DFT results

crystal & functional & result \\
\hline
a single Si adatom on graphene & r²SCAN+rVV10 & distance to the closest C atom at the transition state for the easiest surface hop 2.32 Å; zTS − z_top(clean) for the lowest-barrier hop 2.42 Å; atoms-in-molecules (AIM) charge at the saddle point of the minimum-barrier hop 0.17 e; adatom local spin magnetic moment, magnitude, by Hirshfeld analysis at the saddle of the minimum-barrier hop 1.41 μ_B \\
a single Ta adatom on bare TaC(100) & r²SCAN+rVV10 & d_min(adatom–C) at the lowest-energy adsorption site 1.92 Å; adatom height at the lowest-energy site, relative to the outermost atom of the clean surface 1.80 Å; Bader charge at the lowest-energy site 0.34 e; magnitude of the adatom's Hirshfeld magnetic moment (spin only) at the lowest-energy site 0.00 μ_B \\